## substitutional Mo on the Co sublattice at the Σ5 (310)[001] symmetric tilt boundary in fluorite CoSi2, 1.12 at/nm² of solute
PBEsol results
remark: not checked against measurements; a lower structure may exist; a lower, rearranged form isn't counted
segregation energy at the most favorable site relative to the corresponding bulk CoSi2 site, negative if segregating: -2.06 eV